Calculated properties

With RPBE on rescaled PBEsol geometries, we obtain for the F adatom on the (111) surface of Rh (#225) (unreconstructed, with the B step (close-packed, with a triangular microfacet), on the vicinal (332) surface with terraces 12.3 Å wide, one F per 8.0 Å of step, with F at the step, bonded to 2 Rh of the step's edge) (remark: not checked against measurements) an energy relative to its best terrace site of -0.40 eV.